Simulation summary

Crystal & Space group & System & lab value & Theory & Remark & Result \\
\hline
W3Mo5 & Cmm2 & +3.6% uniaxial strain along [100] & - & r²SCAN & - & density of states within about 0.2 eV of the Fermi level 0.568 states/eV per atom; energy relative to the unstrained cell 23.00 meV/atom; uniaxial stress, positive in tension 13.31 GPa \\
Zr3BC2 & I4/mmm, #139 & under 16 GPa & - & GGA-PBE & - & density of states within about 0.2 eV of the Fermi level 0.267 states/eV per atom \\
LaIr3Si2 & P6/mmm & at 5 GPa & - & GGA-PBEsol & - & density of states within about 0.2 eV of the Fermi level 0.247 states/eV per atom \\
vanadium disilicide (VSi2) & I4/mmm, #139 & at the lattice parameters of MoSi2 & - & GGA-PBEsol & - & density of states within about 0.2 eV of the Fermi level 0.430 states/eV per atom \\
lithium zinc antimonide (LiZnSb) & P4/nmm, #129 & +0.5% (100) biaxial strain & - & GGA-PBE & doubtful & density of states within about 0.2 eV of the Fermi level 0.076 states/eV per atom; mean in-plane stress, positive in tension 0.418 GPa \\
Pt3Mn & Pm-3m, #221 & at the lattice parameters of MnCo3 & unstrained Pt3Mn (Cu3Au type, Pm-3m): ordered moment = 3.6 μB (for Mn, 77 K, neutron diffraction and magnetization) & LDA & - & density of states within about 0.2 eV of the Fermi level 1.078 states/eV per atom; largest spin moment on one atom 0.000 μB \\
Pd2Pt2GeSi3 & Pm, #6 & under 20 GPa & - & GGA-PBEsol & - & density of states within about 0.2 eV of the Fermi level 0.221 states/eV per atom \\
carborundum (SiC) & R3m, #160 & - & - & rev-vdW-DF2 & - & density of states within about 0.2 eV of the Fermi level 0.209 states/eV per atom \\
Zn3CuNi2 & P4/mmm, #123 & -1% (110) biaxial strain & - & GGA-PBEsol & - & density of states within about 0.2 eV of the Fermi level 0.354 states/eV per atom; energy relative to the unstrained cell 1.919 meV/atom; mean in-plane stress, positive in tension -2.615 GPa \\
Re4KRbAs4 & C2/m, #12 & (010) in-plane biaxial strain of +1.5%, no out-of-plane cell relaxation & - & GGA-PBE & - & density of states within about 0.2 eV of the Fermi level 0.497 states/eV per atom \\
Nb2Ag2O3Se3 & R3, #146 & under 4 GPa & - & GGA-PBE & - & density of states within about 0.2 eV of the Fermi level 0.417 states/eV per atom \\
WNbC & P3m1, #156 & +1% uniaxial deformation along [11-20] & - & GGA-PBEsol & - & density of states within about 0.2 eV of the Fermi level 0.355 states/eV per atom; mean Fermi velocity 6.327 10⁵ m/s; energy relative to the unstrained cell 1.665 meV/atom; uniaxial stress, positive in tension 4.265 GPa \\
HfNbSe2Te2 & P-6m2, #187 & under 3 GPa & - & LDA & - & density of states within about 0.2 eV of the Fermi level 0.710 states/eV per atom \\
L12 MgAg3 & Pm-3m & - & - & SCAN & - & density of states within about 0.2 eV of the Fermi level 0.272 states/eV per atom; mean Fermi velocity 12.77 10⁵ m/s \\
AlInFe2Sc4 & Pmmm, #47 & +2.4% (010) biaxial strain & - & GGA-PBE & - & density of states within about 0.2 eV of the Fermi level 0.404 states/eV per atom; energy relative to the unstrained cell 10.64 meV/atom; mean in-plane stress, positive in tension 3.837 GPa \\
elemental gallium (Ga) & Cmcm, #63 & - & - & GGA-PBE & - & density of states within about 0.2 eV of the Fermi level 0.356 states/eV per atom \\
Sn2CuAg5 & Pmm2, #25 & -2% (010) biaxial strain & - & r²SCAN & - & density of states within about 0.2 eV of the Fermi level 0.264 states/eV per atom \\
CaCu5-type lanthanum pentanickel & - & - & - & GGA-PBE & - & density of states within about 0.2 eV of the Fermi level 0.964 states/eV per atom; spin polarisation near the Fermi level -29.28 %; largest spin moment on one atom 0.326 μB \\
RhCu2 & P-3m1 & on the lattice of RhCo2 & - & GGA-PBEsol & - & density of states within about 0.2 eV of the Fermi level 0.752 states/eV per atom; mean Fermi velocity 4.077 10⁵ m/s; Drude plasma energy (mean over directions) 6.872 eV; Drude plasma energy (in the basal plane) 7.074 eV; Drude plasma energy (along c) 6.450 eV; resistivity times mean free path, ρλ (mean over directions) 6.957 10⁻¹⁶ Ω m² \\
rock-salt vanadium(III) nitride & - & - & - & LDA & - & density of states within about 0.2 eV of the Fermi level 0.817 states/eV per atom; mean Fermi velocity 4.592 10⁵ m/s \\
VHf2 & P-3m1, #164 & - & - & PW91 & - & density of states within about 0.2 eV of the Fermi level 1.022 states/eV per atom \\
fluorite-type germanium(IV) oxide & - & - & - & WC & doubtful & density of states within about 0.2 eV of the Fermi level 0.044 states/eV per atom \\
NbTiGe4 & F222, #22 & under 10 GPa & - & LDA & - & density of states within about 0.2 eV of the Fermi level 0.304 states/eV per atom \\
Al2TaTi & Pmmm, #47 & - & - & WC & - & density of states within about 0.2 eV of the Fermi level 0.649 states/eV per atom; mean Fermi velocity 4.108 10⁵ m/s \\
MgReS4 & P2/m & - & - & GGA-PBEsol & - & density of states within about 0.2 eV of the Fermi level 0.519 states/eV per atom \\
In3Ni2 & P-3m1, #164 & at the lattice parameters of Pd2In3 & - & MS2 & - & density of states within about 0.2 eV of the Fermi level 0.370 states/eV per atom \\
Ag2InSn & Cmmm & +2% biaxial strain in the (010) plane & - & r²SCAN & doubtful & density of states within about 0.2 eV of the Fermi level 0.307 states/eV per atom \\
Cu3Ru3Sc2C2 & Pmmm, #47 & - & - & GGA-PBE & - & density of states within about 0.2 eV of the Fermi level 0.413 states/eV per atom; energy relative to the P-4m2 order 2.162 meV/atom \\
NbTaAsP & Imm2, #44 & (001) in-plane biaxial strain of +1.5%, no out-of-plane cell relaxation & - & vdW-DF & doubtful: the average over energy may be far from the value at the Fermi level itself, and can even change the other way & density of states within about 0.2 eV of the Fermi level 0.176 states/eV per atom \\
TaTiHfN3 & P3m1, #156 & - & - & GGA-PBEsol & - & density of states within about 0.2 eV of the Fermi level 0.390 states/eV per atom \\
ZrSeTe & - & atomically thin sheet & - & LDA (VWN) & - & density of states within about 0.2 eV of the Fermi level 0.230 states/eV per atom \\
YbMn2SbBi & P3m1 & - & - & GGA-PBEsol & doubtful & density of states within about 0.2 eV of the Fermi level 0.260 states/eV per atom \\